First-principles data

Calculations on La3Ni2B2N3 (space group I4/mmm) (at the r2SCAN equilibrium geometry) with LAK yield an average Fermi velocity of 5.31 ×10⁵ m/s.
Calculations on LiLuSn (space group P6_3mc) (at the r2SCAN equilibrium geometry) with LAK yield an average Fermi velocity of 4.81 ×10⁵ m/s.
With DFT (PBEsol), we obtain for Heusler ScNi2Sn (space group Fm-3m) (at the r2SCAN equilibrium geometry) an average Fermi velocity of 3.97 ×10⁵ m/s.
With HSE06 hybrid DFT, we obtain for Au2TiAl (space group Fm-3m) (at the r2SCAN equilibrium geometry) (remark: the lattice has imaginary phonons at 295 K in one or more functionals) an average Fermi velocity of 7.25 ×10⁵ m/s.
With HSE06 hybrid DFT, we obtain for SrCu4As2 (space group R-3m) (at the r2SCAN equilibrium geometry) an average Fermi velocity of 6.00 ×10⁵ m/s.
With r²SCAN with spin–orbit coupling, we obtain for BaHg (space group Pm-3m) (at the r2SCAN equilibrium geometry) an average Fermi velocity of 6.86 ×10⁵ m/s.
Calculations on NaAg2 (space group Fd-3m) (at the r2SCAN equilibrium geometry) with r²SCAN with spin–orbit coupling yield an average Fermi velocity of 10.4 ×10⁵ m/s.
Calculations on Lu2Cu2In (space group P4/mbm) (at the r2SCAN equilibrium geometry) with r2SCAN meta-GGA yield an average Fermi velocity of 5.13 ×10⁵ m/s.
Calculations on RhGa3 (space group P4_2/mnm) (at the r2SCAN equilibrium geometry) with r²SCAN with spin–orbit coupling yield an average Fermi velocity of 3.88 ×10⁵ m/s.
With r²SCAN with spin–orbit coupling, we obtain for cubic ZrN (at the r2SCAN equilibrium geometry) an average Fermi velocity of 10.8 ×10⁵ m/s.
With DFT (PBEsol), we obtain for YAlGe (space group Cmcm) (r²SCAN geometry, a < c < b setting) an average Fermi velocity of 6.97 ×10⁵ m/s.
Calculations on D022 Al3Ti (at the r2SCAN equilibrium geometry) with LAK yield an average Fermi velocity of 5.91 ×10⁵ m/s.
With HSE06 hybrid DFT, we obtain for Ag3Sb (space group Pmmn) (r2SCAN structure, axes a < c < b) an average Fermi velocity of 7.24 ×10⁵ m/s.
Calculations on TiSb2 (space group I4/mcm) (at the r2SCAN equilibrium geometry) with DFT (PBEsol) yield an average Fermi velocity of 3.45 ×10⁵ m/s.
Calculations on Na2In (space group C222_1) (r²SCAN geometry, a < c < b setting) with r²SCAN with spin–orbit coupling (remark: its Fermi surface is small, so slight doping could change this greatly) yield an average Fermi velocity of 3.75 ×10⁵ m/s.
With DFT (PBEsol), we obtain for Ti2Rh6B (space group Fm-3m) (at the r2SCAN equilibrium geometry) an average Fermi velocity of 4.55 ×10⁵ m/s.
With HSE06 hybrid DFT, we obtain for La4As3 (space group I-43d) (at the r2SCAN equilibrium geometry) (remark: without dispersion, so weakly bound layers or chains may lie too far apart) an average Fermi velocity of 2.74 ×10⁵ m/s.
With r2SCAN meta-GGA, we obtain for TaPd2 (space group Immm) (r2SCAN-relaxed structure, a < b < c) an average Fermi velocity of 6.01 ×10⁵ m/s.
With HSE06 hybrid DFT, we obtain for Ca2Pt2Cd (space group Immm) (r2SCAN-relaxed structure, a < b < c) an average Fermi velocity of 9.04 ×10⁵ m/s.
With DFT (PBEsol), we obtain for filled skutterudite BaPt4Ge12 (at the r2SCAN equilibrium geometry) an average Fermi velocity of 4.57 ×10⁵ m/s.
With HSE06 hybrid DFT, we obtain for La3Pt2 (space group R-3) (at the r2SCAN equilibrium geometry) an average Fermi velocity of 2.87 ×10⁵ m/s.
Calculations on ThCr2Si2-type LaPd2As2 (at the r2SCAN equilibrium geometry) with r2SCAN meta-GGA yield an average Fermi velocity of 6.59 ×10⁵ m/s.
Calculations on L12 TiIr3 (space group Pm-3m) (r2SCAN structure) with r2SCAN meta-GGA yield an average Fermi velocity of 5.89 ×10⁵ m/s.
With r2SCAN meta-GGA, we obtain for SrNb4O6 (space group P4/mmm) (at the r2SCAN equilibrium geometry) an average Fermi velocity of 4.99 ×10⁵ m/s.